[r²SCAN+rVV10] super-Cmcm indium antimonide: imaginary part of the interband dielectric function at 3 eV = 14, imaginary part of the interband dielectric function at 5 eV = 4.6
[r²SCAN] SrBiO5N (space group Cm): Bi quadrupolar coupling constant CQ (absolute value) = 417 MHz, highest-frequency Bi NQR line = 68.7 MHz
[r²SCAN] Ag2RuF6 (space group C2/m): Weiss temperature = -0.44 K
[r²SCAN+rVV10] Al7Se10 (space group R32): convex hull distance ΔE_hull = 6 meV atom⁻¹, cohesive energy per atom = 4.10 eV per atom, mass density = 3.78 g/cm³